Simulation summary

Q: What does DFT-r2SCAN give for a Ga atom (with a share of the trapped electrons; neighbours O at 1.89, 1.91 and 1.95 Å; nearest metal Ga at 2.57 Å; 1.49 Å from the defect) at an O vacancy (charge 0; the missing O was bonded to 1 In and 2 Ga; nearest metals Ga at 1.5 Å, Ga at 1.7 Å, In at 2.4 Å, In at 3.2 Å and Ga at 3.6 Å) in a-InGaZnO4 cooled at a rate of 3 × 10¹² K/s (remark: a learned potential made the glass)?
A: The gain of s electrons in the atom's sphere (relative to the same atom without the defect) is 0.09.